## Au3Ag4Sn2 (No. 12), (001) face, 16.7-Å-thick slab
r2SCAN+SOC results
remark: doubtful
N(E) within ~0.2 eV of E_F: 0.302 states/eV per atom

## InAlS2 (C2/m), N substituting for S (2-fold site), 1 in 16
HISS results
N(E) within ~0.4 eV of E_F: 0.075 states/eV per atom

## YAu2Al2 (I4/mmm)
rVV10 results
remark: doubtful: it includes the strain energy of another functional's geometry
formation enthalpy: -0.66 eV atom⁻¹

## Zn8S4Se3Te (No. 156), P on the S site (P_{S}) (site 3 of 4), 1 of 12 replaced
DFT-r2SCAN results
remark: doubtful
net magnetic moment of the simulation cell (spin only): 0.500 μB
maximum site-projected spin moment: 0.080 μB

## Rb4SeTe (No. 166), (11-20) face, 8.7-Å-thick slab
DFT-HSE06 results
theoretical direct band gap: 2.161 eV

## Al3PAs2 (No. 36), (100) face, 11.9-Å-thick slab
DFT-HSE06 results
theoretical direct band gap: 2.413 eV

## WRhNi6 (No. 139)
DFT-PBEsol results
lowest ω_opt(Γ) (< 0 if imaginary): 125.3 cm-1

## ZrAuAl2 (Cmcm), (100) surface, 10.2 Å film
DFT-HSE06 results
remark: doubtful: it includes the strain energy of another functional's geometry
surface energy per unit area: 1.72 J/m^2

## GaNbO4 (No. 30), (010) face, 9.3-Å-thick slab
DFT-r2SCAN results
ionisation energy: 9.05 eV

## CsNbP2O8 (C2/m), neutral P interstitial, 36-atom cell
LDA+U results
net magnetic moment of the simulation cell (spin only): 0.999 μB
maximum site-projected spin moment: 0.322 μB

## W3O8 (No. 13), Nb on the W site (Nb_{W}) (site 1 of 2), 1 of 12 replaced
vdW-DF-cx results
N(E) within ~0.4 eV of E_F: 0.402 states/eV per atom

## CuAuLi8 (No. 88)
WC results
remark: doubtful: it includes the strain energy of another functional's geometry
energy relative to the composition-weighted average of AuLi4 and CuLi4 in their I4/m forms: 0.391 meV per atom

## InGa3P3As (No. 160)
r2SCAN+D4 results
theoretical band-gap energy: 0.81 eV

## Ag5Cu, (010) film, about 8 Å thick ({11-20} on the underlying hexagonal axes), with Zn for the outermost Ag
DFT-r2SCAN results
theoretical band-gap energy: 0.00 eV

## SrBiAsO5 (No. 2), neutral As vacancy (V_{As}), supercell of 32 atoms
DFT (LDA) results
net magnetic moment of the simulation cell (spin only): 1 μB
maximum site-projected spin moment: 0.379 μB

## LaTl5Te4 (No. 12), (110) face, 8.9-Å-thick slab
HSE12 results
ionisation energy: 4.84 eV